Computed values

According to r²SCAN+U, PuSrCs2O4 [No. 10] has a V/N of 20.1 Å³/atom.
According to r²SCAN, PdFr4Si2O7 [No. 2] has a hull distance of 0.0 meV per atom, a calculated density of 6.23 g/cc and an energy of formation including the spin-orbit interaction of -2.181 eV/atom.
According to r²SCAN, CeRaN2 [No. 194] has a CBM effective mass of 0.68 m_e.
According to r²SCAN, Ni6MgLa12 [No. 204] has an interband imaginary permittivity ε″ at 0.5 eV of 91, an interband imaginary permittivity ε″ at 0.75 eV of 62, an interband imaginary permittivity ε″ at 1 eV of 49, an interband imaginary permittivity ε″ at 1.25 eV of 36, an interband imaginary permittivity ε″ at 1.5 eV of 27 and an interband imaginary permittivity ε″ at 2 eV of 16.
At the r²SCAN level, Al2Ce [No. 227] shows an interband imaginary permittivity ε″ at 0.5 eV of 81, an interband imaginary permittivity ε″ at 0.75 eV of 71, an interband imaginary permittivity ε″ at 1 eV of 48, an interband imaginary permittivity ε″ at 1.25 eV of 41, an interband imaginary permittivity ε″ at 1.5 eV of 25 and an interband imaginary permittivity ε″ at 2 eV of 21.
According to r²SCAN shifted to the HSE06 gap, PuSrKO4 [No. 8] has an index of refraction along c at a wavelength of 589 nm of 1.91, a refractive index at 589 nm for light polarized along b of 1.98 and a refractive index at 589 nm normal to the bc plane of 2.02.
According to r²SCAN, Ni2Fe [No. 141] has a calculated band gap of 0.00 eV.
At the r²SCAN+U level, 2H-BaCoO3 [P63/mmc] shows a hole effective mass in the ab plane of 1.9 m_e and a hole effective mass along the c axis of 3.8 m_e.
At the r²SCAN level, La3Y2Mg3 [Immm] shows a plasma frequency of 2.47 eV, a Fermi velocity vF (rms) of 2.53 ×10⁵ m/s, a ρλ of 22.1 ×10⁻¹⁶ Ω m², an ωp,min of 1.87 eV, a maximum plasma frequency of 2.86 eV and a ρ0λ along the best axis of 16.2 ×10⁻¹⁶ Ω m².
According to r²SCAN, MoInBiO6 [No. 163] has a me* (∥ ab) of 0.57 m_e and an electron m* (∥ c) of 0.79 m_e.
According to r²SCAN+rVV10, IrCo3Te8 [No. 12] has an interband imaginary permittivity ε″ at 0.5 eV of 34, an interband imaginary permittivity ε″ at 0.75 eV of 26, an interband imaginary permittivity ε″ at 1 eV of 25, an interband imaginary permittivity ε″ at 1.25 eV of 22, an interband imaginary permittivity ε″ at 1.5 eV of 18 and an interband imaginary permittivity ε″ at 2 eV of 20.
At the r²SCAN level, PtFe3 [No. 139] shows a shortest Fe–Fe bond length of 2.56 Å and a nearest-neighbour bond length d(Fe–Pt) of 2.56 Å.
According to r²SCAN, CuNi2Ti [No. 139] has an interband imaginary permittivity ε″ at 0.5 eV of 2.1, an interband imaginary permittivity ε″ at 0.75 eV of 8.0, an interband imaginary permittivity ε″ at 1 eV of 27, an interband imaginary permittivity ε″ at 1.25 eV of 38, an interband imaginary permittivity ε″ at 1.5 eV of 30 and an interband imaginary permittivity ε″ at 2 eV of 32.
At the r²SCAN level, Al3TiSc2 [No. 194] shows a net magnetization of 0.00 μ_B/atom.
At the r²SCAN+rVV10 level, BaS [No. 194] shows a mean Bader charge on barium atoms of 1.45 e and a mean Bader charge on sulfur atoms of -1.45 e.
At the r²SCAN shifted to the HSE06 gap + SOC level, BiIn2S4 [P4/nnc] shows a long-wavelength refractive index of 2.66, an optical dielectric constant of 7.06, an index of refraction n for 589 nm light of 3.04, a birefringence Δn at long wavelengths of 0.003, a birefringence (λ = 589 nm) of 0.100 and an energy at which direct absorption first reaches 1 per micrometre of 2.42 eV.
According to r²SCAN, Rh6Fe3Cr [No. 11] has a spontaneous magnetization of 0.86 T and a spin polarisation at the Fermi level of -9 %.
At the r²SCAN level, LaNaP4O12 [No. 14] shows a Pugh's ratio B/G of 1.50, a longitudinal wave velocity of 5.18 km s⁻¹, a speed of sound (transverse waves) of 3.08 km s⁻¹, a Debye velocity of 3.41 km s⁻¹, a Debye temp. of 427 K and an amorphous limit of the lattice thermal conductivity of 1.1 W/(m K).
According to r²SCAN, Co3Cr4Zr2C3 [No. 15] has a plasma frequency of 1.77 eV, a Fermi velocity vF (rms) of 1.56 ×10⁵ m/s, a ρλ of 27.5 ×10⁻¹⁶ Ω m², an ωp,min of 1.31 eV, a maximum plasma frequency of 2.01 eV and a ρ0λ along the best axis of 22.2 ×10⁻¹⁶ Ω m².
At the r²SCAN level, Pt2NiSe4 [No. 227] shows an ε1 at 633 nm of -6.4 and an imaginary part of the dielectric function at 633 nm of 24.
At the r²SCAN+U level, CuMn2Ti3P6O24 [No. 1] shows a n(P 3p) per atom summed over filled states of 1.0, a P 3p-band center vs. VBM (occupied states) of -6.81 eV, a n(O 2p) per atom summed over filled states of 5.0 and an O 2p-band center vs. VBM (occupied states) of -4.61 eV.
At the r²SCAN level, Ga2AuBaGe [No. 119] shows a N(EF) of 0.34 per eV per atom.
At the r²SCAN level, Ag3BaSi [No. 107] shows a spectral extent of optical hyperbolicity of 0.00 eV and a mean ε2 over 800–2500 nm (interband only, no Drude term) of 24.
According to r²SCAN, NpHgPb2O8 [No. 65] has a mean Bader charge on lead atoms of 2.17 e, a mean Bader charge on mercury atoms of 1.19 e, a mean Bader charge on neptunium atoms of 2.85 e and a mean Bader charge on oxygen atoms of -1.05 e.
At the r²SCAN level, ScFePd4Ga2 [P4/mmm] shows a worst-axis resistivity scaling figure of merit ρ0 × λ of 27.7 ×10⁻¹⁶ Ω m².
According to r²SCAN, the 193Ir Mössbauer spectrum of AgIrLa2Ge4 [No. 38] has an Ir isomer shift δ (vs. Ir metal) of 0.04 mm/s.
At the r²SCAN+rVV10 level, C18H13N3O3 [No. 2] shows a mean Bader charge on carbon atoms of 0.11 e, a mean Bader charge on hydrogen atoms of 0.12 e, a mean Bader charge on oxygen atoms of -0.74 e and a mean Bader charge on nitrogen atoms of -0.44 e.
According to r²SCAN+U, MnBiTeO6 [No. 14] has a hull distance of 0.0 meV per atom, a calculated density of 6.88 g/cc and an energy of formation including the spin-orbit interaction of -1.466 eV/atom.
According to r²SCAN+rVV10, BaSn2O4H2 [No. 11] has a stiffness matrix element C44 of 8.1 GPa, a stiffness matrix element C55 of 16.6 GPa, a stiffness matrix element C66 of 9.8 GPa, a stiffness matrix element C15 of -8.9 GPa, a stiffness matrix element C25 of -5.8 GPa and a stiffness matrix element C35 of -7.6 GPa.
According to r²SCAN, Co2FeLa [No. 166] has a La 5d PDOS at EF (states/eV/La atom) of 0.56, a La 4f PDOS at EF (states/eV/La atom) of 0.047, a Fe 3d PDOS at EF (states/eV/Fe atom) of 0.37 and a Co 3d PDOS at EF (states/eV/Co atom) of 0.48.
At the r²SCAN+U level, CrIn2MnO6 [No. 1] shows an AFM ordering temperature (TN) of 69 K, a mean-field transition temperature TMF of 106 K, a θCW of 79 K, a spin wave (SW) bandwidth WSW of 31 meV, a spin-wave velocity vsw (maximum) of 2.0 km s⁻¹ and a slowest magnon speed of 1.1 km s⁻¹.
At the r²SCAN level, La2NiGa [P21/m] shows an interband imaginary permittivity ε″ at 0.5 eV of 57, an interband imaginary permittivity ε″ at 0.75 eV of 47, an interband imaginary permittivity ε″ at 1 eV of 31, an interband imaginary permittivity ε″ at 1.25 eV of 25, an interband imaginary permittivity ε″ at 1.5 eV of 24 and an interband imaginary permittivity ε″ at 2 eV of 21.